gaseous GeF4(NCMe), name: (acetonitrile)tetrafluorogermanium / r²SCAN-D4//ωB97X-D3(BJ) (remark: not checked against measurements) / first vertical ionization energy 12.14 eV / adiabatic ionization energy (cation is a weakly bound complex of fragments) 11.78 eV / EA (adiabatic, anion made up of loosely associated fragments) 1.79 eV / VDE (fragmented anion, loosely held together) 4.23 eV
*NH2NH → *NH2N + *H over W(110) / harmonic transition-state theory on rev-vdW-DF2 (remark: this method missed its lab check on barriers) / log10(k_f/s⁻¹) at 200 °C 3.9 / log10(k_f/s⁻¹) at 300 °C 5.6 / log10(k_f/s⁻¹) at 400 °C 6.8 / common logarithm of the rate constant of the back reaction in s⁻¹ per site, at 300 °C and unit coverages -1.5
alpha-Al2O3 in R-3c, no. 167, Ir_Al, spin magnetic moments of 1 and 0 μB in charge states +1 and 0, respectively / DD-r²SCAN (remark: such barriers missed their lab check, and real ones can be far lower) / classical activation energy for hole capture at charge 0, from the CC diagram 1.26 eV / ΔE_b for h⁺ capture (Marcus), initial charge state 0 1.21 eV
wz-GaN:Li,Zr with 2.08% Li and 4.17% Zr as percentages of all cation sites, σ = 0, Ga45Zr2LiN48 SQS (one configuration), homogeneous P reversal, wurtzite → h-BN-like → inverted wurtzite / DFT (r2SCAN) (remark: the same calculation in r2SCAN+rVV10 missed its lab check; real films switch at far lower fields) / intrinsic coercive field from the maximum slope of the switching path, forward 33.9 MV/cm / intrinsic E_c from the steepest slope of the path (backward) 33.7 MV/cm
antifluorite Rh2P / r²SCAN + Boltzmann transport with electron-phonon scattering (remark: this method missed its lab check on Hall coefficients for a constant mean free path) / low-field Hall coefficient R_0 at T = 295 K 2.39 ×10⁻¹⁰ m³/C / lattice-scattering-limited Hall mobility at 295 K 62 cm²/Vs
CuAl in C2/m, no. 12, Cu_i, cell_angle_beta 125 / RPBE (remark: not checked against measurements) / effective defect formation energy in the stoichiometric compound at 300 °C 0.47 eV
gaseous GeCl2(PMe3), name: dichloro(trimethylphosphine)germanium / ωB97X-D3(BJ) / Ge–Cl interatomic distance (central atom to ligand) 2.260 Å / distance between Ge and P 2.430 Å / bond angle ∠(Cl–Ge–Cl) 100 ° / θ(Cl–Ge–P) 86 °
Si0.5Ge0.5(100)-(2×1), with one H on each dimer atom, etch step (*Ge)2SiH2 + H(g) → (*Ge)SiH3 + *Ge• (H• breaking the Si-Ge back bond, from the Si side; once the site has reacted with 1 H2), 1.22 nm² cell, Si site starting with 1.49 and 1.49 Å bonds to H and 2.38 and 2.38 Å bonds to Ge / r²SCAN+rVV10 (remark: not checked against measurements; one random arrangement of the alloy) / E(product) − E(separated reactants) -1.25 eV
Si dangling bond (three O back bonds) near the SiO2/Si(001) interface (model 3), d_int = 3.6 Å (in a-SiO2, from interface #2) / TASK (remark: one site in one model; the same calculation in HSE06 missed its lab check) / U_eff = E(q+1) + E(q−1) − 2E(q) at q = 0 2.09 eV
gas-phase reaction Rh(allyl)(C2H4)2 → Rh(C2H4)2 + allyl / r²SCAN-D4//PBE0-D3(BJ) (remark: not checked against measurements) / DH_298 (bond dissociation enthalpy) 255.6 kJ/mol
Li2CdSn in Fm-3m, no. 225, structure optimized with r2SCAN / HSE06 + Boltzmann transport with a constant mean free path (remark: not checked against measurements; the lattice has imaginary phonons at 295 K in one or more functionals) / transverse orbital magnetoresistance ratio averaged over three axes for field times mean free path of 100 T nm 1.5 % / transverse orbital magnetoresistance ratio averaged over three axes for field times mean free path of 1000 T nm 38 % / orbital magnetoresistance with field parallel to current (average of three axes, B times mean free path = 100 T nm) 1.1 % / orbital magnetoresistance with field parallel to current (average of three axes, B times mean free path = 1000 T nm) 16 %
gas-phase reaction [ZnF2]2 → 2 ZnF2 / a collision-limit estimate on ωB97M(2)//PBE0-D3(BJ) (remark: not checked against measurements) / upper bound on log10(k∞/s⁻¹) at 200 °C 2.7 / upper bound on log10(k∞/s⁻¹) at 300 °C 5.1 / upper bound on log10(k∞/s⁻¹) at 400 °C 6.8
β-Si3N4(0001) terminated with 6.0 NH2 and 6.0 NH groups per nm², reaction N-Ti(NMe2)3* + NH3 → N-Ti(NH2)(NMe2)2* + HNMe2 (co-reactant's ligand exchange; following N-H* + Ti(NMe2)4 → N-Ti(NMe2)3* + HNMe2; the grafted Ti is bonded to one NH of the surface), 1.50 nm² simulation cell / transition-state theory on rev-vdW-DF2//r²SCAN+rVV10 (remark: r2SCAN+rVV10 missed its lab check on barriers) / base-10 logarithm of the per-site rate (s⁻¹, per free site) of barrier crossing from the gas at 1 Torr and 100 °C -3.2 / base-10 logarithm of the per-site rate (s⁻¹, per free site) of barrier crossing from the gas at 1 Torr and 200 °C -2.0 / base-10 logarithm of the per-site rate (s⁻¹, per free site) of barrier crossing from the gas at 1 Torr and 300 °C -1.2 / base-10 logarithm of the per-site rate (s⁻¹, per free site) of barrier crossing from the gas at 1 Torr and 400 °C -0.6 / lg(k/s⁻¹), adsorbed state → TS, at 100 °C 4.4 / lg(k/s⁻¹), adsorbed state → TS, at 200 °C 6.3
MoN in Pnma, Al migration by the interstitial mechanism, axes b < c < a / optB86b-vdW on r²SCAN geometries (remark: not checked against measurements; the perfect host can distort, which makes this less sure) / migration barrier E_m (∥ [010]) 2.35 eV / migration barrier in all three dimensions 2.58 eV / E_sol of Al at the highest saddle point (μ_Al = E_bulk) 8.60 eV
bare Ru(0001) surface relative to amorphous HfO2 with 6.7 OH nm⁻², initial uptake of RuO4 with no inhibitor, gas-phase precursor at a pressure of 10 Pa / transition-state theory on optB88-vdW//r²SCAN+rVV10 (no better than guessing on published processes) (remark: r2SCAN+rVV10 missed its lab check on sticking probabilities; first steps on ideal surfaces, not a film's selectivity; one patch of a glass that a learned potential made; the limits are for a further step that takes 1 s or no time; this approach missed its lab check on selectivity; uptake on Ru(0001) may be too high) / lower limit of log10 r_uptake(Ru(0001)) − log10 r_uptake(HfO2) at 150 °C 11.0 / lower limit of log10 r_uptake(Ru(0001)) − log10 r_uptake(HfO2) at 250 °C 9.8 / lower limit of log10 r_uptake(Ru(0001)) − log10 r_uptake(HfO2) at 350 °C 8.9 / upper limit of the log10 uptake-rate ratio Ru(0001)/HfO2 at 150 °C 19.7 / upper limit of the log10 uptake-rate ratio Ru(0001)/HfO2 at 250 °C 19.4 / upper limit of the log10 uptake-rate ratio Ru(0001)/HfO2 at 350 °C 19.1
F_O in amorphous In-Ga-Zn-O (In:Ga:Zn = 1:1:4) / HSE06 (relaxed in HSE06) (remark: a learned potential made the glass; not checked against measurements; some of its traps are shallow in r2SCAN, and may ionise in a larger cell) / standard deviation of the ε(+1/-1) transition level across defect sites 0.27 eV